| formula | space group | theory | result |
|---|---|---|---|
| orthorhombic Nb₄P₃ | No. 63 | r²SCAN | (ρλ)_max (worst transport axis) 28.8 ×10⁻¹⁶ Ω m² |
| tetragonal Ba₈Bi₅Se | No. 82 | r²SCAN+rVV10 | (ρλ)_max (worst transport axis) 65.8 ×10⁻¹⁶ Ω m² |
| paramontroseite VO₂ | - | r²SCAN+U | (ρλ)_max (worst transport axis) 765 ×10⁻¹⁶ Ω m²; spin polarization of the current 100 % |
| Ca2NiAtO6 | P21/c | r²SCAN+U | (ρλ)_max (worst transport axis) 752 ×10⁻¹⁶ Ω m²; spin polarization of the current 48 % |
| monoclinic HfZrNi | No. 8 | r²SCAN | (ρλ)_max (worst transport axis) 22.3 ×10⁻¹⁶ Ω m² |
| monoclinic Pd₄Zn₃Al₂ | No. 12 | r²SCAN | (ρλ)_max (worst transport axis) 15.7 ×10⁻¹⁶ Ω m² |
| rhombohedral GeP₃ | No. 166 | r²SCAN | (ρλ)_max (worst transport axis) 26.9 ×10⁻¹⁶ Ω m² |
| orthorhombic Eu₅Cd₂Sb₅F | No. 63 | r²SCAN+rVV10 | (ρλ)_max (worst transport axis) 211 ×10⁻¹⁶ Ω m²; spin polarization of the current -21 % |
| monoclinic BaLa₄S₅ | No. 12 | r²SCAN+rVV10 | (ρλ)_max (worst transport axis) 22.5 ×10⁻¹⁶ Ω m² |
| Sr2Ag3Sn6 | P-62m | r²SCAN | (ρλ)_max (worst transport axis) 36.4 ×10⁻¹⁶ Ω m² |
| orthorhombic Ba₂Ni₂Ag | No. 71 | r²SCAN | (ρλ)_max (worst transport axis) 62.8 ×10⁻¹⁶ Ω m² |
| orthorhombic HfPtGa₂ | No. 63 | r²SCAN | (ρλ)_max (worst transport axis) 21.5 ×10⁻¹⁶ Ω m² |
| Y2Ru3Ge | R-3m | r²SCAN | (ρλ)_max (worst transport axis) 14.5 ×10⁻¹⁶ Ω m²; spin polarization of the current 10 % |
| YTa2B6 | P6/mmm | r²SCAN | (ρλ)_max (worst transport axis) 11.1 ×10⁻¹⁶ Ω m² |
| orthorhombic GdY₂Cu₃In₃ | No. 38 | r²SCAN | (ρλ)_max (worst transport axis) 50.4 ×10⁻¹⁶ Ω m² |
| Ca6Pt2In | Immm | r²SCAN | (ρλ)_max (worst transport axis) 56.9 ×10⁻¹⁶ Ω m²; spin polarization of the current -15 % |